Calculated properties

crystal	case	method	work function φ [eV]
δ′-Ti$_{2}$N (101)	film 7.4 angstroms in thickness	LDA	2.67